1. Ag₂InTaTe₄ in No. 121: r2SCAN+rVV10 formation energy per atom -0.08 eV atom⁻¹
2. TlTiS₂ in No. 164: r2SCAN meta-GGA formation energy per atom -1.21 eV atom⁻¹
3. ScZrCN in No. 129: r2SCAN meta-GGA formation energy per atom -1.55 eV atom⁻¹
4. Ba₂Bi₄GeS₁₀ in No. 135: r2SCAN+rVV10 formation energy per atom -0.96 eV atom⁻¹
5. NaCdF₃ in No. 63: r2SCAN meta-GGA formation energy per atom -2.64 eV atom⁻¹
6. Li₃Sc₃AlGe₂ in No. 189: r2SCAN meta-GGA formation energy per atom -0.57 eV atom⁻¹
7. mercury polonide in No. 194: r2SCAN+rVV10 formation energy per atom 0.05 eV atom⁻¹
8. PrOs2 in Fd-3m: r2SCAN meta-GGA formation energy per atom -0.04 eV atom⁻¹
9. VMoN₂ in No. 194: r2SCAN meta-GGA formation energy per atom -0.93 eV atom⁻¹
10. RbSrCo₂O₄ in No. 82: r2SCAN+U formation energy per atom -1.69 eV atom⁻¹
11. BaTeS₃ in No. 11: r2SCAN meta-GGA formation energy per atom -1.06 eV atom⁻¹
12. NaTi2O3 in P-3m1: r2SCAN meta-GGA formation energy per atom -2.67 eV atom⁻¹
13. HgSn₅ in No. 191: r2SCAN meta-GGA formation energy per atom 0.12 eV atom⁻¹
14. CuSbS2 in Pnma: r2SCAN meta-GGA formation energy per atom -0.27 eV atom⁻¹ [measured: formation enthalpy -119 kJ/mol (298 K, EMF)]
15. Ba₂Mo₃As₃ in No. 187: DFT (PBEsol) formation energy per atom -0.70 eV atom⁻¹
16. BaAl₂TeI₆ in No. 2: r2SCAN+rVV10 formation energy per atom -1.11 eV atom⁻¹
17. PtSnSe in No. 29: HSE06 hybrid DFT formation energy per atom -0.69 eV atom⁻¹
18. TiCu₄In in No. 216: DFT (PBE) formation energy per atom -0.05 eV atom⁻¹
19. KNa2Ni2N2 in P4/mbm: r2SCAN+rVV10 formation energy per atom -0.20 eV atom⁻¹
20. LiCaMg in No. 63: r2SCAN meta-GGA formation energy per atom -0.08 eV atom⁻¹
21. CaNiPdP₂ in No. 119: r2SCAN meta-GGA formation energy per atom -0.88 eV atom⁻¹
22. LiCaSb in P63/mmc: r2SCAN meta-GGA formation energy per atom -1.08 eV atom⁻¹
23. CdInGaSe4 in I-4: r2SCAN+rVV10 formation energy per atom -0.72 eV atom⁻¹
24. Ga₂PHSe in No. 164: rev-vdW-DF2 formation energy per atom -0.31 eV atom⁻¹
25. RaAgAu in No. 194: r2SCAN meta-GGA formation energy per atom -0.52 eV atom⁻¹
26. Ti₂TaB₄ in No. 44: r2SCAN meta-GGA formation energy per atom -1.00 eV atom⁻¹
27. MgRh4Al3 in P4/mmm: r2SCAN meta-GGA formation energy per atom -1.05 eV atom⁻¹
28. YGaI in P-3m1: r2SCAN+rVV10 formation energy per atom -1.23 eV atom⁻¹
29. NaErMg₂ in No. 225: DFT (PBEsol) formation energy per atom 0.17 eV atom⁻¹
30. AgHg₂AsBr₂ in No. 122: r2SCAN meta-GGA formation energy per atom -0.35 eV atom⁻¹
31. Pb₂CdO₂Cl₂ in No. 12: rev-vdW-DF2 formation energy per atom -1.31 eV atom⁻¹
32. indium(III) fluoride in No. 167: r2SCAN meta-GGA formation energy per atom -2.81 eV atom⁻¹ [measured: formation enthalpy -1189 kJ/mol]